## InGa₂Al₄P₇ (indium gallium aluminum phosphide) in Imm2, neutral Ga_P (site 2 of 7), calculated in a cell of 28 atoms
HSE06 results
remark: doubtful: a hybrid seldom loses a moment, so this one has probably kept a false state from its start
calculated maximum gap around the Fermi energy: 0.913 eV
calculated E_LUMO − E_HOMO: 0.000 eV
net μ_spin per cell: 0.000 μ_B
maximum spin magnetic moment on a single atom: 0.000 μ_B

## Cs2CdTe2 in Ibam
MACE-MPA-0+D3(BJ) (machine-learned potential) results
V/N: 45 Å³/atom